Calculated properties

monoclinic Ag2Ti4O9 in C2/m
functional: r2SCAN shifted to the HSE06 gap
refractive index at 589 nm for light polarized along b: 2.26
RI at 589 nm (39° from the c axis): 2.30
principal refractive index at 589 nm (19° from a): 2.35

rhombohedral Ba4Nb2WO12 in R3m
functional: r2SCAN shifted to the HSE06 gap
ordinary index n_o at 589 nm (E ⊥ c): 2.23
c-axis refractive index at 589 nm: 2.12

triclinic Tl2BiAuBr6 in P1
functional: r2SCAN shifted to the HSE06 gap+SOC
589 nm refractive index along an indicatrix axis inclined at 55° to b: 2.41
RI at 589 nm (26° from the c axis): 2.48
refractive index at 589 nm nearly normal to the bc plane: 2.57

AcI2F in R3m
functional: r2SCAN+rVV10 shifted to the HSE06 gap
ordinary index n_o at 589 nm (E ⊥ c): 2.04
c-axis refractive index at 589 nm: 2.10